1. RhCu$_2$Ga (space group P4/mmm, No. 123): HSE06 elastic constant C$_{13}$ 118.1 GPa, elastic constant C$_{33}$ 234.6 GPa, elastic constant C$_{44}$ 92.80 GPa, Poisson's ratio (Voigt–Reuss–Hill average) 0.306, speed of sound (longitudinal, polycrystalline) 5.239 km s⁻¹, transverse wave speed c$_T$ in a polycrystalline solid 2.768 km s⁻¹
2. CoNi$_5$ (space group P$\bar{6}$2m, No. 189): PBEsol elastic constant C$_{13}$ 140.1 GPa, elastic constant C$_{33}$ 420.6 GPa, elastic constant C$_{44}$ 71.37 GPa, largest local magnetic moment (spin contribution) 1.827 μB, Poisson's ratio (Voigt–Reuss–Hill average) 0.319, speed of sound (longitudinal, polycrystalline) 6.195 km s⁻¹
3. BaCa$_2$I$_6$ (space group R$\bar{3}$m, No. 166): rVV10 elastic constant C$_{13}$ 10.29 GPa, elastic constant C$_{33}$ 20.96 GPa, elastic constant C$_{44}$ 6.64 GPa, Poisson's ratio (Voigt–Reuss–Hill average) 0.299
4. Fr2MgH4 (space group I4/mmm): PBEsol elastic constant C$_{13}$ 6.89 GPa, elastic constant C$_{33}$ 29.26 GPa, elastic constant C$_{44}$ 8.97 GPa, Poisson's ratio (Voigt–Reuss–Hill average) 0.188, speed of sound (longitudinal, polycrystalline) 2.467 km s⁻¹, transverse wave speed c$_T$ in a polycrystalline solid 1.529 km s⁻¹
5. MoZn$_2$Al (space group P4/mmm, No. 123): PBEsol elastic constant C$_{13}$ 120.4 GPa, elastic constant C$_{33}$ 216.6 GPa, elastic constant C$_{44}$ 105.6 GPa, Poisson's ratio (Voigt–Reuss–Hill average) 0.293, speed of sound (longitudinal, polycrystalline) 5.768 km s⁻¹, transverse wave speed c$_T$ in a polycrystalline solid 3.121 km s⁻¹
6. Zr$_2$PtS$_3$Se$_3$ (space group P3m1, No. 156): HSE06+D3(BJ) elastic constant C$_{13}$ 18.63 GPa, elastic constant C$_{33}$ 55.54 GPa, elastic constant C$_{44}$ 22.70 GPa, Poisson's ratio (Voigt–Reuss–Hill average) 0.213
7. Ca4N2ClI (space group P-6m2): PBEsol elastic constant C$_{13}$ 25.77 GPa, elastic constant C$_{33}$ 108.0 GPa, elastic constant C$_{44}$ 30.00 GPa, Poisson's ratio (Voigt–Reuss–Hill average) 0.236, speed of sound (longitudinal, polycrystalline) 5.549 km s⁻¹, transverse wave speed c$_T$ in a polycrystalline solid 3.261 km s⁻¹
8. ZnHg$_4$S$_4$Te (space group I$\bar{4}$, No. 82): HSE06 elastic constant C$_{13}$ 48.85 GPa, elastic constant C$_{33}$ 72.06 GPa, elastic constant C$_{44}$ 27.39 GPa, Poisson's ratio (Voigt–Reuss–Hill average) 0.346, speed of sound (longitudinal, polycrystalline) 3.397 km s⁻¹, transverse wave speed c$_T$ in a polycrystalline solid 1.648 km s⁻¹
9. NiCuBi$_2$ (space group P$\bar{3}$m1, No. 164): HSE06 elastic constant C$_{13}$ 58.73 GPa, elastic constant C$_{33}$ 121.1 GPa, elastic constant C$_{44}$ 37.57 GPa, Poisson's ratio (Voigt–Reuss–Hill average) 0.327, speed of sound (longitudinal, polycrystalline) 3.392 km s⁻¹, transverse wave speed c$_T$ in a polycrystalline solid 1.721 km s⁻¹
10. Ba2NiZn (space group R3m): PBEsol elastic constant C$_{13}$ 7.05 GPa, elastic constant C$_{33}$ 22.80 GPa, elastic constant C$_{44}$ 3.97 GPa, Poisson's ratio (Voigt–Reuss–Hill average) 0.327, speed of sound (longitudinal, polycrystalline) 2.360 km s⁻¹, transverse wave speed c$_T$ in a polycrystalline solid 1.196 km s⁻¹
11. ScTiIrGa (space group P4mm, No. 99): HSE06 elastic constant C$_{13}$ 112.2 GPa, elastic constant C$_{33}$ 188.1 GPa, elastic constant C$_{44}$ 69.91 GPa, Poisson's ratio (Voigt–Reuss–Hill average) 0.287, speed of sound (longitudinal, polycrystalline) 5.096 km s⁻¹, transverse wave speed c$_T$ in a polycrystalline solid 2.788 km s⁻¹
12. CdSiS$_3$ (space group R$\bar{3}$, No. 148): optPBE-vdW elastic constant C$_{13}$ 31.02 GPa, elastic constant C$_{33}$ 103.8 GPa, elastic constant C$_{44}$ 5.21 GPa, Poisson's ratio (Voigt–Reuss–Hill average) 0.381
13. TiReSSe$_3$ (space group P3m1, No. 156): rVV10 elastic constant C$_{13}$ 20.98 GPa, elastic constant C$_{33}$ 49.34 GPa, elastic constant C$_{44}$ 16.62 GPa, largest local magnetic moment (spin contribution) 0.621 μB, Poisson's ratio (Voigt–Reuss–Hill average) 0.359
14. Fe$_2$Pd$_2$Al (space group R$\bar{3}$m, No. 166): PBEsol elastic constant C$_{13}$ 98.45 GPa, elastic constant C$_{33}$ 290.9 GPa, elastic constant C$_{44}$ 54.96 GPa, largest local magnetic moment (spin contribution) 2.660 μB, Poisson's ratio (Voigt–Reuss–Hill average) 0.370, speed of sound (longitudinal, polycrystalline) 5.214 km s⁻¹
15. AuIrO$_2$ (space group P6$_3$/mmc, No. 194): N12 elastic constant C$_{13}$ 155.3 GPa, elastic constant C$_{33}$ 299.4 GPa, elastic constant C$_{44}$ 30.42 GPa, Poisson's ratio (Voigt–Reuss–Hill average) 0.381, speed of sound (longitudinal, polycrystalline) 4.326 km s⁻¹, transverse wave speed c$_T$ in a polycrystalline solid 1.899 km s⁻¹
16. CsKCa$_2$P$_2$ (space group P4mm, No. 99): PBEsol elastic constant C$_{13}$ 17.24 GPa, elastic constant C$_{33}$ 40.06 GPa, elastic constant C$_{44}$ 3.15 GPa, Poisson's ratio (Voigt–Reuss–Hill average) 0.336